We ran DFT (r2SCAN) on ScInS2 [R-3m] and found that its magnetic moment per atom is 0.0 μ_B/atom. We ran DFT (r2SCAN) on SrThOs4Si4 [P4/mmm] and found that its mean atomic volume is 18 A^3/atom. When orthorhombic Au3 H1 P4 Si4 [Cmc2_1] is calculated with DFT (r2SCAN), the enthalpy of formation is -0.2 eV/atom. We ran AMSET in r2SCAN with spin-orbit coupling on orthorhombic Al3 Ge1 Li1 Sb2 [Imm2] (temperature: 300, carriers: holes, doping: 19) and found that its μ_h (AMSET, 300 K) is 502 cm² V⁻¹ s⁻¹, its Seebeck coefficient calculated with AMSET at room temperature and a hole concentration of 10¹⁹ cm⁻³ is 221 uV/K and its maximum p-type power factor at room temperature from AMSET is 23.2 μW/(cm K²). When hexagonal C1 Ti2 Tl1 [P6_3/mmc] is calculated with DFT (r2SCAN), the D_calc is 8.49 g cm⁻³, the energy relative to competing phases is -42 meV/atom, the cohesive energy E_c is 5.45 eV/atom and the density of states at the Fermi level is 0.28 per eV per atom. In experiments on it, the density is 8.63 g/cm³ (theoretical density from lattice parameters). When tetragonal ordered ZnSb1.5As0.5 (104) [P4_1] is calculated with DFT (r2SCAN) (remark: may be polar), the specific surface energy is 0.5 J m⁻². We ran DFT (r2SCAN) on cubic scandium dodecaboride (110) [Fm-3m] and found that its specific surface energy is 2.6 J m⁻². We ran r2SCAN+rVV10 on monoclinic Cd2 Ge1 Hg2 S6 [Cc] (temperature: 300) and found that its c-axis lattice thermal conductivity at room temperature from the Boltzmann transport equation with r2SCAN is 0.65 W/(m·K). When Li2NbSbO6 [R3] is calculated with DFT (r2SCAN), the magnetic moment per atom is 0.0 μ_B/atom. We ran DFT (r2SCAN) on hexagonal Au2 In3 [P6_3/mmc] and found that its D_calc is 10.59 g cm⁻³, its energy relative to competing phases is 2 meV/atom, its cohesive energy E_c is 3.11 eV/atom and its density of states at the Fermi level is 0.36 per eV per atom. We ran DFT (r2SCAN) on monoclinic Ba2 O16 Te7 (001) [C2] and found that its specific surface energy is 0.3 J m⁻². When monoclinic S1 Te8 [C2] is calculated with hybrid DFT (HSE06), the computed band gap E_g is 1.0 eV. When MgNiO2 [P42/mmc] is calculated with r2SCAN+U, the enthalpy of formation is -2.2 eV/atom. We ran Boltzmann equation in PET-OMat, on a structure that the potential relaxed and DFT didn't on rhombohedral ordered Rb0.5K0.5W3Br1.5Cl5.5 [R3] (temperature: 300) and found that its mean relative phonon linewidth at room temperature (BTE, machine-learning potential) is 13.09 %. When hexagonal As6 Mo1 Ta4 Ti1 [P-6m2] is calculated with DFT (r2SCAN), the bulk elastic modulus is 171 GPa. When Ca2AgSc2Ge2O8(AsO4) [I41/acd] (temperature: 300) is calculated with DFT (r2SCAN), the κ_lat along the highest-conductivity axis (T = 300 K, r²SCAN) is 2.68 W/(m·K), the κ_L (avg., isotopically pure, 300 K, r2SCAN-BTE) is 2.44 W/(m·K), the τ_4ph⁻¹/τ_tot⁻¹ for heat-carrying modes (r2SCAN-BTE, T = 300 K) is 7.8 %, the thermal-conductivity-weighted median phonon mean free path at room temperature from r2SCAN BTE calculations is 13.2 nm, the κ_L along a at room temperature (BTE, r2SCAN) is 2.31 W/(m·K) and the κ_ph(300 K) parallel to b from the Peierls–Boltzmann equation at the r²SCAN level is 2.31 W/(m·K).